Hf3ZrO8 in I-42m / DFT (PBEsol) / average electron effective mass: 0.79 m0
ScCu2InO4 in P2/m / DFT (PBE) / average electron effective mass: 0.65 m0
MgTiO3 in I4/mcm / DFT (PBE) / average electron effective mass: 0.81 m0
B4SbP3 in P-43m, biaxial ε∥ = +1%, (110) plane / PBE+D3(BJ) / average electron effective mass: 0.30 m0
rhombohedral Ba2BiTaO6, biaxial ε∥ = +1.6%, (0001) plane / DFT (r2SCAN) / average electron effective mass: 0.53 m0
InGa2AlO6 in R3 / DFT (PBEsol) / average electron effective mass: 0.25 m0
CPH6F, sheet / DFT (LDA) / average electron effective mass: 0.82 m0
hafnium titanate (HfTiO4) in Pc, ε = +1% along [100], all other strain components zero / DFT (PBE) (remark: doubtful: the k-points may have missed a band edge, or a crossing of bands) / average electron effective mass: 2.11 m0
W3MoO12 in Amm2 / DFT (r2SCAN) (remark: doubtful) / average electron effective mass: 0.27 m0
yttrium orthotantalate (YTaO4) in I-4m2 / DFT (PBEsol) (remark: doubtful) / average electron effective mass: 0.48 m0
InAlBN3 in P3m1 / DFT (PBE) / average electron effective mass: 0.26 m0
ideal β-cristobalite germanium oxide in Fd-3m / r²SCAN+D3(BJ) / average electron effective mass: 0.33 m0